First-principles data

crystal; symmetry; system; theory; remark; result
anatase (titanium dioxide); -; nitrogen-on-oxygen substitution, spin state with total moment 0 μB for defect charge +7 and 1 μB for defect charge +6; HISS + one-dimensional multiphonon theory with HSE06 coupling; "it has rearranged away from the named sites; the same atoms are lower as another defect; one charge is never the lowest (negative U); an unsure charge correction; other routes probably dominate; such values missed their lab check badly, and real capture can be far faster"; electron capture cross section by direct multiphonon emission at 300 K for the defect in charge state +7 3.3e-15 cm²
HfSiO4; I41/amd; N on O's site, net spin 1 μB at charge 0 and 0 μB at charge -1; HSE06 + one-dimensional multiphonon theory; "from an extrapolated curve; other routes probably dominate; such values missed their lab check badly, and real capture can be far faster"; "direct NMP hole capture cross section, 300 K, charge state -1 4.3e-17 cm²; direct NMP hole capture cross section, 150 K, charge state -1 1.9e-17 cm²; direct NMP hole capture cross section, 450 K, charge state -1 1.2e-16 cm²; direct multiphonon hole capture coefficient at 300 K for the defect in charge state -1 2.6e-10 cm³/s; E_a(σ_p) near 300 K, q = -1 before capture 0.06 eV"
m-zirconia; -; oxygen self-interstitial, spin state with total moment 0 μB for defect charge +2 and 1 μB for defect charge +1; HISS + one-dimensional multiphonon theory with HSE06 coupling; "a lower electronic state was found; one charge is never the lowest (negative U); the carrier changes its orbital on the way; the host also self-traps holes; such values missed their lab check badly, and real capture can be far faster"; direct NMP hole capture cross section, 300 K, charge state +1 2.9e-19 cm²
MgO; Fm-3m; Pt on Mg's site, net spin 2 μB at charge 0 and 1 μB at charge -1; HISS + one-dimensional multiphonon theory with HSE06 coupling; "from an extrapolated curve; such values missed their lab check badly, and real capture can be far faster"; electron capture cross section by direct multiphonon emission at 300 K for the defect in charge state 0 3.4e-15 cm²
3C-SiC; F-43m; Mg on Si's site, net spin 1 μB at charge -1 and 0 μB at charge -2; HISS + one-dimensional multiphonon theory with HSE06 coupling; "from an extrapolated curve; other routes probably dominate; such values missed their lab check badly, and real capture can be far faster"; direct NMP hole capture cross section, 300 K, charge state -2 4.3e-17 cm²
monoclinic hafnium oxide; -; complex of an aluminum-on-hafnium substitution and a missing oxygen atom, O sublattice position coordinated by 3 Hf atoms, mean separation 2.08 Å, total spin magnetization 1 μB (charge state +2), 0 μB (charge state +1), metastable state of the +1 defect; r2SCAN + one-dimensional multiphonon theory with HSE06 coupling; "one charge would lose its carrier to a band; the host also self-traps holes; from an extrapolated curve; such values missed their lab check badly, and real capture can be far faster"; direct NMP hole capture cross section, 300 K, charge state +1 3.8e-22 cm²
wurtzite zinc oxide; -; carbon-on-oxygen substitution, spin-polarized, total moment 1 μB at charge state +3 and 0 μB at charge state +2, not the lowest-energy structure but a metastable one at charge state +3; DD-r2SCAN + one-dimensional multiphonon theory with HSE06 coupling; "one charge is never the lowest (negative U); the repulsion is overstated; such values missed their lab check badly, and real capture can be far faster"; direct NMP hole capture cross section, 300 K, charge state +2 4.3e-21 cm²
rutile germanium dioxide; -; molybdenum-on-germanium substitution, spin state with total moment 0 μB for defect charge +2 and 1 μB for defect charge +1; HISS + one-dimensional multiphonon theory with HSE06 coupling; "other routes probably dominate; such values missed their lab check badly, and real capture can be far faster"; direct NMP hole capture cross section, 300 K, charge state +1 1.1e-21 cm²
diamond cubic silicon; -; complex of a substitutional bismuth dopant and a chlorine interstitial defect, spin state with total moment 1 μB for defect charge +1 and 0 μB for defect charge 0; r2SCAN + one-dimensional multiphonon theory with HSE06 coupling; "it has rearranged away from the named sites; one charge is never the lowest (negative U); the pair isn't bound at some charges; such values missed their lab check badly, and real capture can be far faster"; direct NMP hole capture cross section, 300 K, charge state 0 3e-16 cm²
zinc-blende boron nitride; -; missing nitrogen atom, spin state with total moment 1 μB for defect charge 0 and 0 μB for defect charge -1; HSE06 + one-dimensional multiphonon theory; "other routes probably dominate; such values missed their lab check badly, and real capture can be far faster"; "electron capture cross section by direct multiphonon emission at 300 K for the defect in charge state 0 1.4e-17 cm²; electron capture cross section by direct multiphonon emission at 150 K for the defect in charge state 0 2e-17 cm²; electron capture cross section by direct multiphonon emission at 450 K for the defect in charge state 0 1.1e-17 cm²; C_n (300 K, direct multiphonon capture, defect charge q = 0 before capture) 2.5e-10 cm³/s; activation energy of the electron capture cross-section near 300 K, charge state 0 -0.02 eV; direct NMP hole capture cross section, 300 K, charge state -1 5.4e-23 cm²"
wurtzite gallium nitride; -; complex of an iron-on-gallium substitution and a hydrogen interstitial defect, spin-polarized, total moment 5 μB at charge state +1 and 4 μB at charge state 0, not the lowest-energy structure but a metastable one at charge state +1; HSE06 + one-dimensional multiphonon theory; "the carrier changes its orbital on the way; one vibration describes it poorly; from an extrapolated curve; other routes probably dominate; such values missed their lab check badly, and real capture can be far faster"; "electron capture cross section by direct multiphonon emission at 300 K for the defect in charge state +1 9.5e-17 cm²; electron capture cross section by direct multiphonon emission at 150 K for the defect in charge state +1 1.3e-16 cm²; electron capture cross section by direct multiphonon emission at 450 K for the defect in charge state +1 1.1e-16 cm²; C_n (300 K, direct multiphonon capture, defect charge q = +1 before capture) 2.5e-09 cm³/s; activation energy of the electron capture cross-section near 300 K, charge state +1 0.00 eV"
α-alumina; R-3c; complex of a silicon-on-aluminum substitution and a hydrogen interstitial defect, spin state with total moment 0 μB for defect charge 0 and 1 μB for defect charge -1; HSE06 + one-dimensional multiphonon theory; such values missed their lab check badly, and real capture can be far faster; "electron capture cross section by direct multiphonon emission at 300 K for the defect in charge state 0 6.7e-14 cm²; electron capture cross section by direct multiphonon emission at 150 K for the defect in charge state 0 1e-13 cm²; electron capture cross section by direct multiphonon emission at 450 K for the defect in charge state 0 5e-14 cm²; C_n (300 K, direct multiphonon capture, defect charge q = 0 before capture) 1.3e-06 cm³/s; activation energy of the electron capture cross-section near 300 K, charge state 0 -0.02 eV"
monoclinic InGaZnO4 (IGZO); P2/m; complex of a missing indium atom and a hydrogen interstitial defect, with an ordered cation distribution, In sublattice site surrounded by 6 O at 2.19 Å on average, net spin moment 1 μB when the charge is +1 and 0 μB when it is 0; HISS + one-dimensional multiphonon theory with HSE06 coupling; "one charge is never the lowest (negative U); from an extrapolated curve; near or past the s-wave limit, so it only shows fast capture; such values missed their lab check badly, and real capture can be far faster"; direct NMP hole capture cross section, 300 K, charge state 0 2.2e-14 cm²
wurtzite aluminum nitride; P63mc; complex of a germanium-on-aluminum substitution and a missing nitrogen atom, spin-polarized, total moment 1 μB at charge state -1 and 0 μB at charge state -2, not the lowest-energy structure but a metastable one at charge state -2; r2SCAN + one-dimensional multiphonon theory with HSE06 coupling; "one charge is never the lowest (negative U); a lower electronic state was found; other routes probably dominate; depends on where the coupling is taken; such values missed their lab check badly, and real capture can be far faster"; electron capture cross section by direct multiphonon emission at 300 K for the defect in charge state -1 4.3e-21 cm²
alpha-quartz silica; -; complex of a phosphorus-on-silicon substitution and the oxygen self-interstitial, spin-polarized, total moment 0 μB at charge state +1 and 1 μB at charge state 0, not the lowest-energy structure but a metastable one at charge state 0; DD-r2SCAN + one-dimensional multiphonon theory with HSE06 coupling; "a lower electronic state was found; one vibration describes it poorly; from an extrapolated curve; such values missed their lab check badly, and real capture can be far faster"; electron capture cross section by direct multiphonon emission at 300 K for the defect in charge state +1 1.2e-14 cm²
Cu2O; Pn-3m; N on O's site, net spin 2 μB at charge +1 and 1 μB at charge 0; HISS + one-dimensional multiphonon theory with HSE06 coupling; such values missed their lab check badly, and real capture can be far faster; direct NMP hole capture cross section, 300 K, charge state 0 3.2e-15 cm²
ZB gallium arsenide; -; tantalum-on-gallium substitution, spin state with total moment 0 μB for defect charge +2 and 1 μB for defect charge +1; HISS + one-dimensional multiphonon theory with HSE06 coupling; "other routes probably dominate; such values missed their lab check badly, and real capture can be far faster"; direct NMP hole capture cross section, 300 K, charge state +1 6.4e-19 cm²
fluorite calcium fluoride; -; lanthanum-on-calcium substitution, spin-polarized, total moment 1 μB at charge state 0 and 0 μB at charge state -1, not the lowest-energy structure but a metastable one at charge state -1; HSE06 + one-dimensional multiphonon theory; such values missed their lab check badly, and real capture can be far faster; "electron capture cross section by direct multiphonon emission at 300 K for the defect in charge state 0 4e-19 cm²; electron capture cross section by direct multiphonon emission at 150 K for the defect in charge state 0 3.7e-22 cm²; electron capture cross section by direct multiphonon emission at 450 K for the defect in charge state 0 8.5e-18 cm²; C_n (300 K, direct multiphonon capture, defect charge q = 0 before capture) 6.4e-12 cm³/s; activation energy of the electron capture cross-section near 300 K, charge state 0 0.23 eV"
beta-Ga2O3; C2/m; Be on Ga's site next to a vacancy of O, on the Ga site with 6 O neighbours at a mean 2.00 Å and the O site with 3 Ga neighbours at a mean 1.87 Å, net spin 1 μB at charge 0 and 0 μB at charge -1, in a metastable form at charge 0; HISS + one-dimensional multiphonon theory with HSE06 coupling; "one charge is never the lowest (negative U); the host also self-traps holes; other routes probably dominate; such values missed their lab check badly, and real capture can be far faster"; direct NMP hole capture cross section, 300 K, charge state -1 1.2e-19 cm²
hexagonal lanthanum oxide; -; antimony-on-lanthanum substitution, spin state with total moment 0 μB for defect charge 0 and 1 μB for defect charge -1; DD-r2SCAN + one-dimensional multiphonon theory with HSE06 coupling; "one charge is never the lowest (negative U); from an extrapolated curve; such values missed their lab check badly, and real capture can be far faster"; electron capture cross section by direct multiphonon emission at 300 K for the defect in charge state 0 1.6e-18 cm²
ordered Hf0.5Zr0.5O2; Pc; silver-on-hafnium substitution, spin state with total moment 1 μB for defect charge 0 and 0 μB for defect charge -1; DD-r2SCAN + one-dimensional multiphonon theory with HSE06 coupling; "the host also self-traps holes; from an extrapolated curve; near or past the s-wave limit, so it only shows fast capture; such values missed their lab check badly, and real capture can be far faster"; direct NMP hole capture cross section, 300 K, charge state -1 4e-14 cm²
beta-silicon nitride; -; complex of a phosphorus-on-silicon substitution and an oxygen interstitial defect, spin-polarized, total moment 0 μB at charge state +1 and 1 μB at charge state 0, not the lowest-energy structure but a metastable one at charge state 0; HSE06 + one-dimensional multiphonon theory; "the pair isn't bound at some charges; the carrier changes its orbital on the way; from an extrapolated curve; near or past the s-wave limit, so it only shows fast capture; such values missed their lab check badly, and real capture can be far faster"; "electron capture cross section by direct multiphonon emission at 300 K for the defect in charge state +1 6.5e-13 cm²; electron capture cross section by direct multiphonon emission at 150 K for the defect in charge state +1 1.3e-12 cm²; electron capture cross section by direct multiphonon emission at 450 K for the defect in charge state +1 4.2e-13 cm²; C_n (300 K, direct multiphonon capture, defect charge q = +1 before capture) 8.9e-06 cm³/s; activation energy of the electron capture cross-section near 300 K, charge state +1 -0.03 eV"
ceria (CeO2); -; scandium-on-cerium substitution, spin state with total moment 3 μB for defect charge +2 and 2 μB for defect charge +1; DD-r2SCAN + one-dimensional multiphonon theory with HSE06 coupling; "the same atoms are lower as another defect; from an extrapolated curve; such values missed their lab check badly, and real capture can be far faster"; direct NMP hole capture cross section, 300 K, charge state +1 3e-16 cm²
rutile tin dioxide; -; iridium-on-tin substitution, spin state with total moment 2 μB for defect charge +1 and 1 μB for defect charge 0; r2SCAN + one-dimensional multiphonon theory with HSE06 coupling; "other routes probably dominate; such values missed their lab check badly, and real capture can be far faster"; electron capture cross section by direct multiphonon emission at 300 K for the defect in charge state +1 2.4e-22 cm²